Computed values

crystal; system; functional; remark; result
polar orthorhombic (Pca2_1) Hf0.5Zr0.5O2, Y on 6.25% of cation sites, Ce on 3.12% of cation sites, compensating O vacancies on 1.56% of O sites; fully relaxed (zero stress), one Zr15Hf14Y2CeO63 SQS realization, single ferroelectric domain, Voigt axes 1 ∥ long lattice vector and 3 ∥ P counted from fluorite; DFT-HSE06; not checked against measurements; "e33 -1.15 C/m2; e31 -1.49 C/m2; e32 -1.45 C/m2; e15 -0.20 C/m2; e24 0.58 C/m2"
gaseous VMe2; name: dimethylvanadium; ωB97M-V without VV10//ωB97X-D3(BJ); -; molecular dipole moment 2.18 D
β-Si3N4 (10-10) surface without adsorbates; "C atom (in CH3Al; bonded to 3 H and Al) of reacted AlMe2Cl (split into CH3Al (on N), CH3 (on Si) and Cl (on Si)), adsorbed at a surface density of 0.76 × 10¹⁴ per cm²"; r2SCAN ΔSCF on r2SCAN+rVV10 geometries; "not checked against measurements; other products may be lower"; "C 1s binding energy shift relative to C bonded to 3 H and Al in gas-phase AlMe2Cl -0.33 eV; initial-state part of the C 1s shift (relative to C bonded to 3 H and Al in gaseous AlMe2Cl) 0.68 eV; final-state (screening) part of the C 1s shift (relative to C bonded to 3 H and Al in gaseous AlMe2Cl) -1.01 eV"
aqueous-phase oxidation of Si(SiH3)2(OH)-SiH3 (a model cluster for silicon) by HO2⁻ at the Si-Si bond; multistep oxidation in 1 M etchant with 4 extra explicit solvent waters; ωB97M-V/C-PCM//B3LYP-D4; this method missed its lab check; "ΔG‡ at 25 °C (maximum rise in G from the reactants or any prior minimum) 35.1 kJ mol⁻¹; log10(k_Eyring/s⁻¹) per bond at 25 °C with 1 mol/L etchant 6.6"
amorphous SiO2 with a surface concentration of 1.4 free –OH sites/nm²; etch step (*O)3SiF + HF(g) + H2O(g) → (*O)2SiF2 + *OH + H2O(g) (HF breaking the Si-O back bond, with H2O as the proton's relay), Si site, starting coordination 1 F (1.58 Å) + 3 O (1.62, 1.64, 1.66 Å), rupture of the 1.66 Å bond, lateral cell area 1.45 nm²; r2SCAN+rVV10; "this method missed its lab check on barriers; one patch of a glass that a learned potential made; one site of one small amorphous model; other bonds change too; the surface is metastable, as it has a lower form"; overall barrier height (greatest energy of any state above any preceding one, desorption steps included) 0.54 eV
bare tungsten(110); "tetrakis(dimethylamido)hafnium adsorbed on a full inhibitor layer of isopropanol (bound by iPrOH → C3H7O* + ½ H2; 4.0 per nm²), 1.48 nm² surface unit cell"; rev-vdW-DF2//r2SCAN+rVV10; not checked against measurements; molecular ΔE_ads (negative for binding) -0.60 eV
the reaction AlHCl2* → AlCl2* + H* on Mo(110); -; rev-vdW-DF2; this method missed its lab check; "activation barrier relative to the adsorbed reactant 0.11 eV; transition-state energy relative to the gas-phase reactant -2.49 eV"
Heusler Ru2NbAl; -; DFT-PBEsol; "not checked against measurements; it has a gap in HSE06, so may be no metal"; "electron-phonon interaction constant lambda 0.0645; transport electron-phonon coupling constant λ_tr 0.0639; logarithmic average phonon frequency ω_log 21.6 meV"